Task: estimate the r2SCAN + spin-orbit coupling result for MnSc3Se6 (space group R-3).
Answer: magnetic anisotropy constant K 0.042 MJ/m³ and MAE 0.063 meV per magnetic atom

Task: estimate the r2SCAN+rVV10 result for Ba4PdAs (space group P2/m).
Answer: net magnetization 0.0 μB/atom